Formula & Case & Theory & Remark & Result \\
\hline
decomposition of surface-bound N$_{2}$O to surface-bound N$_{2}$ and O on Ir(111) already carrying 9.7 O adatoms per nm² & 1.03 nm² cell & harmonic transition-state theory on r2SCAN+rVV10//rev-vdW-DF2 & the same calculation in rev-vdW-DF2 missed its lab check on clean surfaces' barriers; the layer rearranges into a higher form than its reference, and a lower one may exist; the search may have missed a lower arrangement of the layer & 200 °C forward rate constant, log10(k/s⁻¹) 4.2; 300 °C forward rate constant, log10(k/s⁻¹) 5.3; 400 °C forward rate constant, log10(k/s⁻¹) 6.1; log10 of the reverse rate coefficient in s⁻¹ per surface site at 300 °C, for unit coverages of the reacting species -6.5; log10(reaction probability per collision from the gas) at 300 °C, site blocking by the layer ignored -6.4 \\
reaction CH$_{3}$CH$_{2}$OH* → CH$_{2}$CH$_{2}$OH* + H* on Ru(0001) precovered with 0.6 p-cymene per nm² & 1.59 nm² cell, cymene: p-cymene & harmonic transition-state theory on optB88-vdW//rev-vdW-DF2 & the same calculation in rev-vdW-DF2 missed its lab check on clean surfaces' barriers & 200 °C forward rate constant, log10(k/s⁻¹) 5.3; 300 °C forward rate constant, log10(k/s⁻¹) 6.5; 400 °C forward rate constant, log10(k/s⁻¹) 7.4; log10 of the reverse rate coefficient in s⁻¹ per surface site at 300 °C, for unit coverages of the reacting species 6.2 \\
elementary step (CH₃)₂NNH₂* → N(CH₃)₂* + NH₂* on Mo(110) at an O precoverage of 10.7 nm⁻² & cell cross-section 1.12 nm^2 & harmonic transition-state theory on optB88-vdW//rev-vdW-DF2 & the same calculation in rev-vdW-DF2 missed its lab check on clean surfaces' barriers; the layer rearranges into a higher form than its reference, and a lower one may exist; the layer has a lower arrangement that the search missed & 200 °C forward rate constant, log10(k/s⁻¹) 7.2; 300 °C forward rate constant, log10(k/s⁻¹) 8.3; 400 °C forward rate constant, log10(k/s⁻¹) 9.1 \\
the reaction Ni(tmeda)Cl2* + AlI3* → Ni(tmeda)Cl* + AlClI3* on Al-terminated Ni2Al3(10-11) & tmeda: tetramethylethylenediamine & harmonic transition-state theory on optB88-vdW//rev-vdW-DF2 & the same calculation in rev-vdW-DF2 missed its lab check on barriers; further bonds break past the saddle & log10 of the site-normalized forward rate constant in s⁻¹ at unit coverages, 200 °C 9.9; log10 of the site-normalized forward rate constant in s⁻¹ at unit coverages, 300 °C 10.4; log10 of the site-normalized forward rate constant in s⁻¹ at unit coverages, 400 °C 10.8 \\
Al(CH$_{3}$)$_{2}$Cl* → Al(CH$_{3}$)$_{2}$* + Cl* on Ni-precovered Al/Ni-terminated NiAl(110) (22.4 Ni/nm²) & 0.94 nm² cell & harmonic transition-state theory on r2SCAN+rVV10//rev-vdW-DF2 & the same calculation in rev-vdW-DF2 missed its lab check on clean surfaces' barriers; the surface itself rearranges; may include the slab's own magnetism; the program warned about an electronic state; the layer rearranges into a higher form than its reference, and a lower one may exist & 200 °C forward rate constant, log10(k/s⁻¹) 9.3; 300 °C forward rate constant, log10(k/s⁻¹) 10.0; 400 °C forward rate constant, log10(k/s⁻¹) 10.5 \\
reaction Pt(CH3)2(CO)2* → Pt(CH3)(CO)2* + CH3* on Si-terminated PtSi(011) (axes b < a < c) precovered with 5.7 I per nm² & 1.58 nm² cell & harmonic transition-state theory on rev-vdW-DF2 & this method missed its lab check on clean surfaces' barriers; the surface itself rearranges; the layer rearranges into a higher form than its reference, and a lower one may exist; may be too fast, as any rise to the separated fragments isn't counted & 200 °C forward rate constant, log10(k/s⁻¹) -6.6; 300 °C forward rate constant, log10(k/s⁻¹) -3.5; 400 °C forward rate constant, log10(k/s⁻¹) -1.3; log10(reaction probability per collision from the gas) at 300 °C, site blocking by the layer ignored -17.3 \\
the reaction CHCC* → CH* + C2* on Al/Cu-terminated η2-CuAl(001) (axes b < c < a) & - & harmonic transition-state theory on r2SCAN+rVV10//rev-vdW-DF2 & the same calculation in rev-vdW-DF2 missed its lab check on barriers; the surface itself rearranges; a much lower path may exist & 200 °C forward rate constant, log10(k/s⁻¹) -7.2; 300 °C forward rate constant, log10(k/s⁻¹) -3.7; 400 °C forward rate constant, log10(k/s⁻¹) -1.2; log10 of the reverse rate coefficient in s⁻¹ per surface site at 300 °C, for unit coverages of the reacting species -1.7 \\
the reaction Rh(EtCp)(cod)* → Rh(cyclo[CH2CH2CHCHCH2CHCHCH])(EtCp)* + H* on Rh(111) precovered with 5.7 CO per nm² & 1.57 nm² cell, cod: 1,5-cyclooctadiene & harmonic transition-state theory on rev-vdW-DF2 & this method missed its lab check on clean surfaces' barriers; the barrier may be too high, as the path starts above the reactants' lowest state; may be too fast, as any rise to the separated fragments isn't counted & 200 °C forward rate constant, log10(k/s⁻¹) 4.5; 300 °C forward rate constant, log10(k/s⁻¹) 6.1; 400 °C forward rate constant, log10(k/s⁻¹) 7.2 \\
surface reaction Al(CH$_{3}$)$_{2}$Cl* + ZrCl$_{4}$* → Al(CH$_{3}$)$_{2}$Cl$_{2}$* + ZrCl$_{3}$* on an Al-terminated (110) slab of D0_23 ZrAl$_{3}$ & - & harmonic transition-state theory on optB88-vdW//rev-vdW-DF2 & the same calculation in rev-vdW-DF2 missed its lab check on barriers; the saddle is only one stage's, and another may be higher; DFT didn't follow the whole path & log10 of the site-normalized forward rate constant in s⁻¹ at unit coverages, 200 °C 1.8; log10 of the site-normalized forward rate constant in s⁻¹ at unit coverages, 300 °C 4.0; log10 of the site-normalized forward rate constant in s⁻¹ at unit coverages, 400 °C 5.5; log10 of the reverse rate coefficient in s⁻¹ per surface site at 300 °C, for unit coverages of the reacting species 9.0 \\
the reaction SiCl2I* → SiClI* + Cl* on Co/Si-terminated CoSi2(110) & - & harmonic transition-state theory on r2SCAN+rVV10//rev-vdW-DF2 & the same calculation in rev-vdW-DF2 missed its lab check on barriers & 200 °C forward rate constant, log10(k/s⁻¹) 7.5; 300 °C forward rate constant, log10(k/s⁻¹) 8.5; 400 °C forward rate constant, log10(k/s⁻¹) 9.1; log10 of the reverse rate coefficient in s⁻¹ per surface site at 300 °C, for unit coverages of the reacting species 8.8 \\
formation of SiClI* and an adsorbed chlorine atom from SiCl$_{2}$I* on silicon-terminated C49-type TiSi$_{2}$(021) (Miller indices for a < c < b) & - & harmonic transition-state theory on optB88-vdW//rev-vdW-DF2 & the same calculation in rev-vdW-DF2 missed its lab check on barriers; the surface itself rearranges; a bond is so stretched that an adsorbate may be little more than its pieces; further bonds break past the saddle & 200 °C forward rate constant, log10(k/s⁻¹) 12.3; 300 °C forward rate constant, log10(k/s⁻¹) 12.4; 400 °C forward rate constant, log10(k/s⁻¹) 12.4 \\
the reaction WO(C2H5)F3* → WOF3* + C2H5* on W(110) & - & harmonic transition-state theory on rev-vdW-DF2 & this method missed its lab check on barriers & 200 °C forward rate constant, log10(k/s⁻¹) 7.1; 300 °C forward rate constant, log10(k/s⁻¹) 8.2; 400 °C forward rate constant, log10(k/s⁻¹) 9.0; log10 of the reverse rate coefficient in s⁻¹ per surface site at 300 °C, for unit coverages of the reacting species -0.7 \\
splitting of chemisorbed SiIOH into adsorbed SiOH and an iodine adatom on Si-terminated Mo$_{5}$Si$_{3}$(110) & - & harmonic transition-state theory on optB88-vdW//rev-vdW-DF2 & the same calculation in rev-vdW-DF2 missed its lab check on barriers & 200 °C forward rate constant, log10(k/s⁻¹) 9.3; 300 °C forward rate constant, log10(k/s⁻¹) 9.9; 400 °C forward rate constant, log10(k/s⁻¹) 10.3; log10 of the reverse rate coefficient in s⁻¹ per surface site at 300 °C, for unit coverages of the reacting species 4.8 \\
dissociation of Mo(NH$_{2}$)(PF$_{3}$)* into Mo(NH$_{2}$)* and PF$_{3}$* on Mo/N-terminated β-Mo$_{2}$N(001) & - & harmonic transition-state theory on optB88-vdW//rev-vdW-DF2 & the same calculation in rev-vdW-DF2 missed its lab check on barriers; further bonds break past the saddle & 200 °C forward rate constant, log10(k/s⁻¹) 8.5; 300 °C forward rate constant, log10(k/s⁻¹) 9.3; 400 °C forward rate constant, log10(k/s⁻¹) 9.8; log10 of the reverse rate coefficient in s⁻¹ per surface site at 300 °C, for unit coverages of the reacting species 13.1 \\
reaction Sc(N(CH3)2)3* → Sc(N(CH3)2)2* + N(CH3)2* on Al/Sc-terminated Al3Sc(111) precovered with 3.4 CH3CH(CH2)CH3 per nm² & 2.03 nm² cell & harmonic transition-state theory on optB88-vdW//rev-vdW-DF2 & the same calculation in rev-vdW-DF2 missed its lab check on clean surfaces' barriers; the saddle has no imaginary mode on a rigid slab; may be too fast, as any rise to the separated fragments isn't counted & 200 °C forward rate constant, log10(k/s⁻¹) -6.6; 300 °C forward rate constant, log10(k/s⁻¹) -3.9; 400 °C forward rate constant, log10(k/s⁻¹) -2.0; log10(reaction probability per collision from the gas) at 300 °C, site blocking by the layer ignored -12.4 \\
the reaction BH2OC(CH3)(CHC(CH3)(O))* → BHOC(CH3)(CHC(CH3)(O))* + H* on Ni(111) & - & harmonic transition-state theory on r2SCAN+rVV10//rev-vdW-DF2 & the same calculation in rev-vdW-DF2 missed its lab check on barriers; a lower, chelated state may have been missed & 200 °C forward rate constant, log10(k/s⁻¹) 12.2; 300 °C forward rate constant, log10(k/s⁻¹) 12.4; 400 °C forward rate constant, log10(k/s⁻¹) 12.6 \\
SiH$_{2}$Br$_{2}$* → SiHBr$_{2}$* + H* on the Sc/Si-terminated ScSi(010) surface (lattice constants c < a < b) & - & harmonic transition-state theory on rev-vdW-DF2 & this method missed its lab check on barriers; an adsorbate has partly split; it probably has a faster way to split; further bonds break past the saddle & 200 °C forward rate constant, log10(k/s⁻¹) 6.8; 300 °C forward rate constant, log10(k/s⁻¹) 7.9; 400 °C forward rate constant, log10(k/s⁻¹) 8.7; log10 of the reverse rate coefficient in s⁻¹ per surface site at 300 °C, for unit coverages of the reacting species 13.1 \\
reaction OH* → H* + O* on Ru/Si-terminated CsCl-type RuSi(110) precovered with 12.3 Si per nm² & 0.97 nm² cell & harmonic transition-state theory on rev-vdW-DF2 & this method missed its lab check on clean surfaces' barriers & 200 °C forward rate constant, log10(k/s⁻¹) 7.0; 300 °C forward rate constant, log10(k/s⁻¹) 8.0; 400 °C forward rate constant, log10(k/s⁻¹) 8.7; log10 of the reverse rate coefficient in s⁻¹ per surface site at 300 °C, for unit coverages of the reacting species -2.8 \\
reaction SiH$_{3}$OC(CH$_{3}$)(CHC(CH$_{3}$)(O))* → SiH$_{2}$OC(CH$_{3}$)(CHC(CH$_{3}$)(O))* + H* on Ni/Si-terminated NiSi(010) (axes b < a < c) & - & harmonic transition-state theory on optB88-vdW//rev-vdW-DF2 & the same calculation in rev-vdW-DF2 missed its lab check on barriers; a lower, chelated state may have been missed; the barrier may be too low, as DFT didn't follow the whole path & 200 °C forward rate constant, log10(k/s⁻¹) 11.9; 300 °C forward rate constant, log10(k/s⁻¹) 12.2; 400 °C forward rate constant, log10(k/s⁻¹) 12.3 \\
ring-opening step cyclo[CCHCHCHCH]* -> CHCHCHCHC* on the Pt(111) surface & - & harmonic transition-state theory on rev-vdW-DF2 & this method missed its lab check on barriers & 200 °C forward rate constant, log10(k/s⁻¹) 0.5; 300 °C forward rate constant, log10(k/s⁻¹) 2.8; 400 °C forward rate constant, log10(k/s⁻¹) 4.4; base-10 logarithm of the reverse reaction rate constant in s⁻¹ at 300 °C -1.8 \\
reaction Ti(N(CH3)2)2(NH3)(Cp)* → Ti(N(CH3)2)(NH3)(Cp)* + N(CH3)2* on N/Ti-terminated TiN(100) & - & harmonic transition-state theory on r2SCAN+rVV10//rev-vdW-DF2 & the same calculation in rev-vdW-DF2 missed its lab check on barriers; the barrier may be too low, as DFT didn't follow the whole path & 200 °C forward rate constant, log10(k/s⁻¹) 7.8; 300 °C forward rate constant, log10(k/s⁻¹) 8.6; 400 °C forward rate constant, log10(k/s⁻¹) 9.1; log10 of the reverse rate coefficient in s⁻¹ per surface site at 300 °C, for unit coverages of the reacting species 4.6 \\
surface reaction SiBrCl_ads → SiBr_ads + Cl_ads on tetragonal MoSi$_{2}$(110) terminated by both Mo and Si atoms & - & harmonic transition-state theory on r2SCAN+rVV10//rev-vdW-DF2 & the same calculation in rev-vdW-DF2 missed its lab check on barriers; the saddle is mainly another motion than the bond's breaking & 200 °C forward rate constant, log10(k/s⁻¹) 8.2; 300 °C forward rate constant, log10(k/s⁻¹) 8.9; 400 °C forward rate constant, log10(k/s⁻¹) 9.5; log10 of the reverse rate coefficient in s⁻¹ per surface site at 300 °C, for unit coverages of the reacting species 7.3 \\
N(CH$_{3}$)$_{2}$* + SiCl* formation from SiClN(CH$_{3}$)$_{2}$* on the (210) plane of HfSi with a terminating Si layer (unit cell edges b < c < a) & - & harmonic transition-state theory on rev-vdW-DF2 & this method missed its lab check on barriers & 200 °C forward rate constant, log10(k/s⁻¹) 4.9; 300 °C forward rate constant, log10(k/s⁻¹) 6.5; 400 °C forward rate constant, log10(k/s⁻¹) 7.6; log10 of the reverse rate coefficient in s⁻¹ per surface site at 300 °C, for unit coverages of the reacting species 8.9 \\
Si$_{3}$H$_{8}$* dissociation to SiH$_{3}$SiH$_{2}$SiH$_{2}$* and H* on the Co/Si-terminated CoSi(100) surface at a preadsorbed CH$_{2}$CHCH$_{2}$ coverage of 3.4 nm⁻² & 1.17 nm² cell & harmonic transition-state theory on optB88-vdW//rev-vdW-DF2 & the same calculation in rev-vdW-DF2 missed its lab check on clean surfaces' barriers; the layer rearranges into a higher form than its reference, and a lower one may exist; it may split as it lands & 200 °C forward rate constant, log10(k/s⁻¹) 9.1; 300 °C forward rate constant, log10(k/s⁻¹) 9.5; 400 °C forward rate constant, log10(k/s⁻¹) 9.9 \\
CHCHCHCHC* → CHCHC* + C$_{2}$H$_{2}$* step on the Si-terminated ZrSi$_{2}$(021) slab (bulk axes ordered c < a < b) & - & harmonic transition-state theory on r2SCAN+rVV10//rev-vdW-DF2 & the same calculation in rev-vdW-DF2 missed its lab check on barriers & 200 °C forward rate constant, log10(k/s⁻¹) 4.9; 300 °C forward rate constant, log10(k/s⁻¹) 6.1; 400 °C forward rate constant, log10(k/s⁻¹) 7.0; log10 of the reverse rate coefficient in s⁻¹ per surface site at 300 °C, for unit coverages of the reacting species 1.1 \\
reaction Ir(CH3C(O)CHC(CH2)O)(acac)* → Ir(acac)* + CH3C(O)CHC(CH2)O* on Al/Ir-terminated IrAl(110) & acac: acetylacetonate & harmonic transition-state theory on r2SCAN+rVV10//rev-vdW-DF2 & the same calculation in rev-vdW-DF2 missed its lab check on barriers & 200 °C forward rate constant, log10(k/s⁻¹) 5.6; 300 °C forward rate constant, log10(k/s⁻¹) 7.1; 400 °C forward rate constant, log10(k/s⁻¹) 8.1; log10 of the reverse rate coefficient in s⁻¹ per surface site at 300 °C, for unit coverages of the reacting species 5.3 \\